Calculated properties

Crystal, Symmetry, System, Theory, Remark, Result
Sr2Ir2InSi, P4mm, "point defect Hf_Sr (9-fold site), 1 in 8", DFT-LDA, -, density of states within about 0.4 eV of the Fermi level 0.523 states/eV per atom
Al2SeSCl2, Pm, -, r2SCAN+D3(BJ), -, volume 24.4 Å³/atom
Mn2ZrWO8(010) surface, Cmmm, 7.0 Å film, SevenNet-0 (machine-learned potential), not the ground state, surface energy 0.23 J/m2
RaCa2As2, P-3m1, "(11-20) surface, 7.3 Å film", DFT (PBEsol), -, surface energy 0.73 J/m2
BiInTe3, P21/m, "sheet, 1 layer", HSE06+D3, -, calculated smallest direct gap 1.265 eV
Ba2LaRuO6, P-1, "point defect Na_Ba, 1 in 6", DFT (PBEsol), not the ground state; doubtful: the cell isn't fully relaxed, substitution energy 3.58 eV
CdBe2Se2S, Cc, -, HSE06 hybrid DFT, -, volume 19.2 Å³/atom
monoclinic ruthenium tetraphosphide(010) surface, -, 9.3 Å film, EV93, -, electron affinity 4.40 eV
NiB4(11-20) surface, R-3m, 5.8 Å film, HSE06 hybrid DFT, -, density of states within about 0.2 eV of the Fermi level 0.064 states/eV per atom
InAlS3, Cmc2_1, "two-dimensional structure, 3 layers", r2SCAN+rVV10, -, electron affinity 4.55 eV
A15 V3Pd, Pm-3n, "Fe substituting for Pd, 25% Fe", DFT-LDA, -, density of states within about 0.4 eV of the Fermi level 1.189 states/eV per atom
Zr2Pd2InSb, I-42d, "point defect Cu_Pd, 1 in 8", HSE06 hybrid DFT, doubtful: it includes the strain energy of another functional's geometry, substitution energy 2.01 eV